Computed values

* Ga_i point defect near the interface of a-HfO2 on a-InGaZn4O7, 0.1 Å into the amorphous HfO2 from interface 2, bonded to 5 O at charge +3, bonded to 5 O at charge +1: hybrid DFT (HSE06) (remark: one site in one model; this method missed its lab check) effective U for charge state +2 -2.02 eV
* interstitial Si near the interface of SiO2 on Si(001) (model 3), 2.3 Å into the amorphous SiO2 from interface 1, bonded to 2 O + 2 Si at charge +2, bonded to 3 Si at charge -2: HISS (remark: one site in one model; includes a wider rearrangement of the stack; the defect moves or rebonds away from this site; not converged with the cell's size; its depth differs with its charge; the same calculation in HSE06 missed its lab check) effective U for charge state +1 -1.89 eV, effective U for charge state 0 4.86 eV, effective U for charge state -1 -0.61 eV
* an O vacancy near the interface of Al2O3 on In-terminated InP(001), 3.5 Å into the amorphous Al2O3 from interface 1, the upper cation-terminated (001) face of InP against Al2O3, at a site bonded to 3 Al: hybrid DFT (HSE06) (remark: one site in one model; includes a wider rearrangement of the stack; a lower structure may be missing; this method missed its lab check) effective U for charge state +1 -1.77 eV
* W on Hf's site near the interface of amorphous HfO2 on amorphous SiO2, 0.3 Å into the amorphous HfO2 from interface 2, at a site bonded to 7 O: hybrid DFT (HSE06) (remark: one site in one model; not converged with the cell's size; this method missed its lab check) effective U for charge state +1 0.68 eV, effective U for charge state 0 0.82 eV
* oxygen vacancy near the a-La2O3/a-HfO2 interface, 5.8 Å into the amorphous La2O3 from interface 2, at a site bonded to 4 La: DFT (r2SCAN) (remark: one site in one model; a lower electronic state wasn't relaxed; includes a wider rearrangement of the stack; not converged with the cell's size; a lower structure may be missing; the same calculation in HSE06 missed its lab check) effective U for charge state +1 0.46 eV
* C interstitial near the interface of SiO2 on the (0001) and (000-1) faces of 4H-SiC, model 3, 4.9 Å into the amorphous SiO2 from interface 1, the Si face, (0001), of 4H-SiC against SiO2, bonded to 1 O + 1 Si at charge +2, bonded to 1 O + 2 Si at charge -1: DFT (r2SCAN) (remark: one site in one model; includes a wider rearrangement of the stack; the defect moves or rebonds away from this site; not converged with the cell's size; its depth differs with its charge; the same calculation in HSE06 missed its lab check) effective U for charge state +1 -0.23 eV
* an O vacancy near the interface of SiO2 on Si3N4 (model 2), 1.3 Å into the amorphous SiO2 from interface 1, at a site bonded to 2 Si: HISS (remark: one site in one model; includes a wider rearrangement of the stack; the same calculation in HSE06 missed its lab check) effective U for charge state -1 0.59 eV
* N dangling bond (backed by two Si) near the interface of Si3N4 on GaN(1-100), 1.5 Å into the amorphous Si3N4 from interface 1: hybrid DFT (HSE06) (remark: one site in one model; this method missed its lab check) effective U for charge state 0 0.68 eV
* interstitial O near the interface of amorphous HfO2 on amorphous In2O3, 1.0 Å into the amorphous In2O3 from interface 1, bonded to 1 Hf + 2 In at charge +2, bonded to 2 Hf + 2 In at charge -2: DFT (r2SCAN) (remark: one site in one model; the defect moves or rebonds away from this site; not converged with the cell's size; the same calculation in HSE06 missed its lab check) effective U for charge state +1 -0.68 eV
* nitrogen vacancy (V_N) in the vicinity of the Si3N4/Si(001) interface, 2.3 Å into the amorphous Si3N4 from interface 2, at a site bonded to 3 Si: HISS (remark: one site in one model; includes a wider rearrangement of the stack; the carrier is trapped on other atoms nearby; its rebonding leaves an atom further out short of a bond; the same calculation in HSE06 missed its lab check) effective U for charge state 0 0.24 eV
* interstitial H near the interfaces of the Hf0.5Zr0.5O2/SiO2 stack on Si(001), 0.7 Å into the amorphous SiO2 from interface 1, the upper (001) face of Si against SiO2, bonded to 2 Si at charge +1, bonded to 1 Si at charge -1: TASK (remark: one site in one model; its rebonding leaves an atom further out short of a bond; not converged with the cell's size; its depth differs with its charge; the same calculation in HSE06 missed its lab check) effective U for charge state 0 -0.72 eV
* interstitial O near the interface of SiO2 on Si0.75Ge0.25(001) strained to Si, 1.9 Å into the amorphous SiO2 from interface 1, bonded to 1 Ge + 2 Si at charge +1, bonded to 2 Si at charge -2: HISS (remark: one site in one model; its depth differs with its charge; the same calculation in HSE06 missed its lab check) effective U for charge state 0 4.11 eV
* O_i defect in amorphous In-Ga-Zn oxide, cation ratio In:Ga:Zn = 2:3:1, at a site where it rests at charge 0 as a peroxide ion, with O bonded to Ga at 1.90 Å, In at 2.16 Å, and O bonded to Ga at 1.94 Å, Zn at 2.18 Å: DFT (r2SCAN) (remark: a learned potential made the glass; not checked against measurements, and a related check on crystals missed; a single hole may be bound too weakly; one site in one model; includes a lasting rearrangement of the glass) effective correlation energy U -0.12 eV
* As vacancy near the heterointerface of In0.5Ga0.5As grown pseudomorphically on InP(001), 3.7 Å into the In0.5Ga0.5As from interface 1, at a site bonded to 2 Ga + 2 In: hybrid DFT (HSE06) (remark: one site in one model; the defect moves or rebonds away from this site; not converged with the cell's size; this method missed its lab check) effective U for charge state -2 -0.24 eV
* Ga_As defect near the Al2O3/In0.5Ga0.5As(001) interface with cation termination, 7.9 Å into the In0.5Ga0.5As from interface 2, the lower cation-terminated (001) face of In0.5Ga0.5As against Al2O3, at a site bonded to 2 Ga + 2 In: hybrid DFT (HSE06) (remark: one site in one model; this method missed its lab check) effective U for charge state 0 0.48 eV, effective U for charge state -1 0.34 eV
* an As vacancy near the interface of Al2O3 on In-terminated InAs(001), 2.0 Å into the InAs from interface 1, the upper cation-terminated (001) face of InAs against Al2O3, at a site bonded to 4 In: TASK (remark: one site in one model; includes a wider rearrangement of the stack; the defect moves or rebonds away from this site; not converged with the cell's size; the same calculation in HSE06 missed its lab check) effective U for charge state -2 -0.70 eV
* interstitial H near the interface of ZrO2/SiO2 on Si(001), 1.3 Å into the amorphous SiO2 from interface 1, the upper (001) face of Si against SiO2, bonded to 1 O at charge +1, bonded to 1 Si at charge -1: TASK (remark: one site in one model; its rebonding leaves an atom further out short of a bond; not converged with the cell's size; its depth differs with its charge; the same calculation in HSE06 missed its lab check) effective U for charge state 0 0.77 eV
* oxygen vacancy (V_O) in the vicinity of the HfSiO4/Si(001) interface, 2.9 Å into the amorphous HfSiO4 from interface 2, the lower (001) face of Si against HfSiO4, at a site bonded to 3 Hf: TASK (remark: one site in one model; includes a wider rearrangement of the stack; the carrier is trapped on other atoms nearby; not converged with the cell's size; a lower structure may be missing; the same calculation in HSE06 missed its lab check) effective U for charge state +1 -1.28 eV
* O-vacancy defect close to the Al2O3 (amorphous)/ZnO(11-20) heterointerface, 5.3 Å into the amorphous Al2O3 from interface 2, at a site bonded to 3 Al: DFT (r2SCAN) (remark: one site in one model; a nearby site is lower; a lower state of another sort isn't counted; not converged with the cell's size; a lower structure may be missing; the same calculation in HSE06 missed its lab check) effective U for charge state +1 -1.79 eV